Calculations on C7H16N2O4 (space group P21) with DFT-HSE06 yield a calculated band gap of 6.29 eV.